Os(0001) on SrHfO3(001) (orthorhombic perovskite structure) | r2SCAN+rVV10 (remark: this method failed a lab check: a work of adhesion's change between two substrates) | separation work 1.79 J m-2 | interfacial work of adhesion (bounded above by 2γ of the metal) 1.79 J m-2 | contact angle θ 121 deg
Rb2S3 (110) (Cmc2_1) on BaS (100) (Fm-3m) | r2SCAN+rVV10 | ideal work of separation (W_sep) 0.267 J m-2 | d_min (film–substrate) 3.24 Å | interface dipole (ID) -0.0310 eV